Computed values

compound  symmetry  system  functional  remark  result
hexagonal La2O3  P-3m1  vacancy of O, on the O site with 4 La neighbours at a mean 2.39 Å, net spin 1 μB at charge -1 and 2 μB at charge -2, in a metastable form at charge -1  r²SCAN + one-dimensional multiphonon theory with HSE06 coupling  one charge is never the lowest (negative U); the spin is unsure; a real capture probably passes through an excited state; such values missed their lab check badly, and real capture can be far faster  direct multiphonon electron capture cross-section at room temperature, charge state -1 1e-16 cm²
Ga–Nb pair (neutral atoms, isolated)  -  pair energy minus the sum of the isolated-atom energies, lowest state found  scalar-relativistic LDA  not checked against measurements  interatomic potential at 0.3 Å 8095.9 eV; interatomic potential at 0.35 Å 5454.3 eV; interatomic potential at 0.4 Å 3774.4 eV; interatomic potential at 0.45 Å 2693.2 eV; interatomic potential at 0.5 Å 1985.9 eV; interatomic potential at 0.6 Å 1068.2 eV
freestanding (101)-oriented tetragonal ZrO2 (P42/nmc) thin film with a thickness of 5 cation layers  -  indices w.r.t. 3.6×3.6×5.2 Å cell, O swapped for 2 F on both sides, 1× per side per 45 Å²  r²SCAN+rVV10  not checked against measurements  separation of cation layers 1 and 2 (layer 1 outermost, mean of the two faces) 2.952 Å; separation of cation layers 2 and 3 (layer 1 outermost, mean of the two faces) 2.962 Å
free-standing HfO2 slab (parent phase: non-polar orthorhombic Pbcn, orientation: (011), cation layers: 5)  -  indexed with a = 4.9 Å, b = 5.7 Å, c = 5.2 Å, no adsorbates  one-shot HSE06 on r²SCAN+rVV10 orbitals and geometries  this method missed its lab check; it may have no barrier to the lower form; only metastable; the k-mesh can miss a band edge  ionization energy from the bulk VBM averaged over both surfaces 7.62 eV
Mg–Nb pair (neutral atoms, isolated)  -  pair energy minus the sum of the isolated-atom energies, lowest state found  scalar-relativistic r²SCAN  not checked against measurements  interatomic potential at 1.8 Å 4.516 eV; interatomic potential at 2 Å 1.820 eV; interatomic potential at 2.2 Å 0.442 eV; interatomic potential at 2.4 Å -0.212 eV; interatomic potential at 2.6 Å -0.466 eV
clean (0001) surface of Ru  -  reaction Me* + H* → CH4 (ligand's removal by adsorbed hydrogen; following CH4 → Me* + H*), 1.01 nm² surface cell  transition-state theory on rev-vdW-DF2//r²SCAN+rVV10  not checked against measurements  log10 k (k in s⁻¹) at 100 °C -0.8; log10 k (k in s⁻¹) at 200 °C 2.5; log10 k (k in s⁻¹) at 300 °C 4.6; log10 k (k in s⁻¹) at 400 °C 6.1
[Co(C2H5O7P2)(H2O)4]− in water  -  octahedral, quartet, ligand bound by 2 phosphoryl O, protonated at alcohol O and phosphoryl O; ligand, in any protonation state: 1-hydroxyethane-1,1-diphosphonate  ωB97M-V/SMD//B3LYP-D4 with no outer waters  -  IAO charge on Co 1.41 e; intrinsic atomic orbital charge on the 1-hydroxyethane-1,1-diphosphonate ligand -2.54 e; ⟨q_IAO⟩ of the H₂O ligands 0.03 e; IAO charge on the most positive H 0.432 e; Co atomic spin density 2.79
gaseous GeMe3(CF3)⁺  -  doublet, cation of: trimethyl(trifluoromethyl)germane  ωB97X-D3(BJ)  -  minimum center–ligand bond length r(Ge–C) 1.917 Å; largest Ge–C separation between centre and ligand 2.542 Å; smallest ∠(C–Ge–C) 95 °; maximum C-Ge-C angle 119 °
the gas-phase dissociation AlHEt2 → AlEt2 + H  -  -  CCSD(T)//ωB97X-D3(BJ)  not checked against measurements  bond strength (BDE, 0 K) 3.61 eV
bare amorphous InGaZnO4 substrate  -  C atom (in C2H5O; bonded to 3 H and C) of reacted Si(OEt)4 (split into C6H15O3Si (on O and Zn) and C2H5O (on Zn)), adsorbed at an areal density of 0.86/nm²  r²SCAN+rVV10  one small patch, and a learned potential made the glass; other products may be lower  bond length d(C-H) 1.09 Å; bond distance R(C–C) 1.51 Å; height above the topmost non-hydrogen atom of the adsorbate-free surface 1.4 Å
amorphous oxide with a metal composition of In:Ga:Zn = 10:1:1  -  O atom (bonded to 3 In and 1 Zn; 2.90 Å from the defect) at interstitial H (charge +1; as a hydroxyl; nearest metals In at 2.5 Å, In at 2.6 Å, Zn at 2.8 Å, In at 3.1 Å and Ga at 3.3 Å)  DFT-r2SCAN  such values missed their lab check; a learned potential made the glass  electric quadrupole coupling constant C_Q of the O-17 nucleus 2.43 MHz; quadrupolar asymmetry parameter ηQ 0.81
N on O's site in amorphous In-Ga-Zn oxide (In:Ga:Zn = 2:1:2)  -  at an O site originally bonded to Zn at 1.96 Å, In at 2.10 Å, In at 2.18 Å, In at 2.33 Å  DFT-HSE06  a learned potential made the glass; not checked against measurements, and a related check on crystals missed; the RPA puts such levels lower in energy; one site in one model; may include the glass's own relaxation; includes a lasting rearrangement of the glass  (-/+) thermodynamic transition level below the conduction band edge 0.30 eV
OH overlayer on the Al-terminated (110) face of γ-TiAl  -  surface cell area 1.37 nm²  rev-vdW-DF2  -  Φ at 11.0 adsorbates per nm² 3.31 eV; mean Bader charge per adsorbate at 11.0 per nm² -0.88 e; Φ at 13.1 adsorbates per nm² 3.55 eV; mean Bader charge per adsorbate at 13.1 per nm² -0.85 e
OH/NH-covered β-Si3N4(0001), with 6.0 OH nm⁻² and 6.0 NH nm⁻²  -  HfCl4 adsorbed on a full inhibitor layer of bis(dimethylamino)dimethylsilane (bound by SiMe2(NMe2)2 + H* → SiC4H12N* + C2H7N; 2.0 per nm²), in-plane cell area 1.50 nm², pressure of the gas 10 Pa  transition-state theory on HSE06-D3(BJ)//r²SCAN+rVV10  not checked against measurements; the slab has a lower form; with estimated vibrations  log₁₀ of the equilibrium fractional surface coverage of the undissociated molecule at 250 °C, reactions excluded -5.7
aqueous conversion of [CdCl(H2O)5]⁺ (octahedral, singlet) to [CdCl(H2O)6]⁺ (pentagonal bipyramidal, singlet)  -  any H2O consumed or released counted as liquid water  LC-ωPBE-D3(BJ)/SMD//B3LYP-D4 with no outer waters  not checked against measurements  standard Gibbs energy difference (products − reactants) at 25 °C 21.2 kJ/mol
initially bare TiN(100) after substitution of 1.4 N per nm², each by 3 Cl  -  0.71 nm² surface cell  rev-vdW-DF2//r²SCAN+rVV10  -  work function 5.30 eV; work function change relative to the unmodified surface 2.11 eV
bare W(110) slab  -  surface W atom (bonded to 10 W, and to Hf of the adsorbate; 0.1 Å below the adsorbate-free surface's top heavy atom) beside intact adsorbed Hf(OMe)4, adsorbed at an areal density of 0.88/nm²  PBEsol ΔSCF on r²SCAN+rVV10 geometries  its lab check passed, but had no case like this  W 4f7/2 core-electron binding energy (CEBE) from EF on a scale anchored to one measured line 30.81 eV; W 4f7/2 binding energy shift relative to the substrate peak -0.58 eV
Mn–Fe pair (neutral atoms, isolated)  -  pair energy minus the sum of the isolated-atom energies, lowest state found  scalar-relativistic CCSD(T)  not checked against measurements  interatomic potential at 0.25 Å 7159.0 eV; interatomic potential at 0.3 Å 4589.9 eV; interatomic potential at 0.35 Å 3109.4 eV; interatomic potential at 0.4 Å 2203.2 eV; interatomic potential at 0.45 Å 1570.3 eV; interatomic potential at 0.5 Å 1090.7 eV
Pd5AgP  P4/mmm  -  RPBE  not checked against measurements  spin-summed Fermi surface area 22.8 Å⁻²; vF (Fermi-surface average) 5.88 ×10⁵ m/s; N(EF) 0.432 states/(eV atom)
TiAl3  I4/mmm  O in an interstitial position, tetragonal D0_22-ordered, space group I4/mmm (No. 139)  LAK + defect scattering theory  not checked against measurements  orientationally averaged specific residual resistivity (dilute limit) 20.9 μΩ cm per at.%
bare Ir(111) slab  -  surface Ir atom (bonded to H and 9 Ir, and to B of the adsorbate; 0.1 Å above the adsorbate-free surface's top heavy atom; one of 2 alike) beside reacted BH3 (split into BH (on Ir) and 2 × H (on Ir)), adsorbed at an areal density of 0.98/nm²  PBEsol ΔSCF on r²SCAN+rVV10 geometries  its lab check passed, but had no case like this; other products may be lower  Ir 4f7/2 core-electron binding energy (CEBE) from EF on a scale anchored to one measured line 60.70 eV; Ir 4f7/2 binding energy shift relative to the substrate peak -0.11 eV
B27-TiB  -  r2SCAN-relaxed structure, b < c < a  DFT-HSE06  -  ballistic conductance per unit area across the (111) plane 0.845 ×10¹⁵ S/m²
MoCl on B-precovered Mo(110) (23.2 B/nm²)  -  surface cell area 1.12 nm²  optB88-vdW//rev-vdW-DF2  the same calculation in rev-vdW-DF2 missed its lab check on clean surfaces  formation energy (reference species: Mo(s), HCl(g), H2(g)) -2.97 eV; weakening of adsorption relative to the clean surface (positive if weaker) -2.11 eV
dissociation of adsorbed CH3N(CH2)CCH2 into CH2CN(CH2)CH2* and H* on Si-terminated NiSi2(111)  -  -  harmonic transition-state theory on r²SCAN+rVV10//rev-vdW-DF2  the same calculation in rev-vdW-DF2 missed its lab check on barriers; the barrier may be too low, as DFT didn't follow the whole path  log₁₀ of the forward rate constant kf (s⁻¹) at 200 °C 4.2; log₁₀ of the forward rate constant kf (s⁻¹) at 300 °C 5.6; log₁₀ of the forward rate constant kf (s⁻¹) at 400 °C 6.6; base-10 logarithm of the per-site reverse rate constant in s⁻¹ at 300 °C and unit coverages 5.7
EI fragmentation WO(OH)2 + e⁻ → [OH]⁺ + WO(OH) + 2e⁻ (gas phase)  -  -  r²SCAN-D4//ωB97X-D3(BJ)  not checked against measurements  0 K thermochemical limit for the reaction 18.18 eV
two-layer HfS2 with antiparallel alignment and atomic planes ordered AbC AcB from bottom to top  -  strain: -2% biaxial, stacking order: bottom → top, anions: uppercase  r²SCAN+rVV10  not checked against measurements  zone-center VBM energy with the top-side vacuum level set to zero -6.496 eV; layer 1 contribution to the VBM (layers counted from the bottom) 77 %; layer 2 contribution to the VBM (layers counted from the bottom) 23 %; CBM energy at the M point referenced to the top-surface vacuum level -5.216 eV; layer-resolved CBM weight (layer 1, numbered bottom to top) 2 %; layer-resolved CBM weight (layer 2, numbered bottom to top) 98 %
gas-phase dissociative ionization e⁻ + VCp → V + Cp⁺ + 2 e⁻  -  -  PBE0-D3(BJ)//ωB97X-D3(BJ)  not checked against measurements; a ground state's spin is unsure  0 K thermochemical limit for the reaction 12.16 eV
an O vacancy near the interface of amorphous HfO2 on amorphous In2O3  -  6.5 Å into the amorphous In2O3 from interface 1, at a site bonded to 4 In  DFT-r2SCAN  one site in one model; one charge is only metastable; the glass itself may hold the carrier; a charge may be bound only by the small cell; the same calculation in HSE06 missed its lab check  (+1/0) charge transition level above the VBM of amorphous In2O3 1.66 eV
amorphous indium-zinc oxide (5:1 In:Zn)  -  O atom (bonded to 3 In at 2.09 to 2.13 Å), sample 1, generated by quenching, no defect introduced  r²SCAN with semicore states  such values missed their lab check; a learned potential made the glass  electric quadrupole coupling constant C_Q of the O-17 nucleus 5.19 MHz
reaction CoCp2* → Co(cyclo[CCHCHCHCH])(Cp)* + H* on Co(0001)  -  -  optB88-vdW//rev-vdW-DF2  this method puts whole depositions too far uphill  ΔE_rxn (species adsorbed separately) -1.44 eV
low quartz (SiO2)  -  Ir substitutional on Si, charge +2, spin 1/2, about C2 symmetry, nucleus: Si with 4 O at 1.58 to 1.74 Å, 3.2 Å from the atom with the most spin, mean of 2 alike  DD-PBE0 on HSE06 geometries  the isotropic part lacks core polarization  isotropic HFCC of ²⁹Si -1.99 MHz; axial component b of the ²⁹Si hyperfine tensor (A∥ = a + 2b) -0.87 MHz
4H-SiC  P63mc  N_i migration, path: the lowest for long-range travel within one plane, charge -1  DFT-HSE06  not checked against measurements  migration barrier 2.68 eV